Computed values

1. TaIrCo2 (space group #123): PBEsol density of states within about 0.2 eV of the Fermi level 0.793 states/eV per atom, mean Fermi velocity 3.166 10⁵ m/s, shear modulus (Hill average) 166.5 GPa, Young's modulus (Hill average) 421.0 GPa, elastic constant C11 463.5 GPa, elastic constant C12 253.3 GPa
2. YAg2B2C (space group #139): PBEsol density of states within about 0.2 eV of the Fermi level 0.250 states/eV per atom, shear modulus (Hill average) 53.71 GPa, Young's modulus (Hill average) 143.8 GPa, elastic constant C11 209.9 GPa, elastic constant C12 141.1 GPa, elastic constant C13 93.13 GPa
3. Mg2PbBiBr3 (space group #123): LDA density of states within about 0.2 eV of the Fermi level 0.146 states/eV per atom
4. NaLiSc2Te4 (space group #123): r2SCAN (remark: doubtful) density of states within about 0.2 eV of the Fermi level 0.082 states/eV per atom
5. fcc elemental iron (space group #225): r2SCAN (remark: not the ground state) density of states within about 0.2 eV of the Fermi level 0.812 states/eV per atom, mean Fermi velocity 4.364 10⁵ m/s, spin polarisation near the Fermi level -68.31 %, largest spin moment on one atom 2.876 μB; vs lab value: ordered moment 0.7 μB (γ, for Fe, neutron diffraction)
6. Ba2Ag2CSe (space group #187), at 0.5 GPa: PBEsol (remark: doubtful) density of states within about 0.2 eV of the Fermi level 0.095 states/eV per atom
7. Ti2AlN (space group #194), -0.5% (10-10) biaxial strain: LDA density of states within about 0.2 eV of the Fermi level 0.454 states/eV per atom
8. Hf2NbMoSi4 (space group #47): TPSS density of states within about 0.2 eV of the Fermi level 0.629 states/eV per atom
9. Ba2TiRuO6 (space group #123), -0.5% (001) biaxial strain: PBE density of states within about 0.2 eV of the Fermi level 0.394 states/eV per atom, spin polarisation near the Fermi level 16.80 %
10. CrCoAs (space group P4/nmm), +4.5% biaxial strain in the (001) plane: LDA density of states within about 0.2 eV of the Fermi level 1.209 states/eV per atom, spin polarisation near the Fermi level 64.37 %, largest spin moment on one atom 1.893 μB, energy relative to the unstrained cell 49.85 meV/atom, mean in-plane stress, positive in tension 13.04 GPa
11. WP (tungsten monophosphide) (space group #109): rev-vdW-DF2 density of states within about 0.2 eV of the Fermi level 0.538 states/eV per atom, mean Fermi velocity 4.715 10⁵ m/s
12. Co3PtGeSi3 (space group #146), (0001) in-plane biaxial strain of +2.4%, no out-of-plane cell relaxation: PBE density of states within about 0.2 eV of the Fermi level 0.481 states/eV per atom, mean in-plane stress, positive in tension 7.788 GPa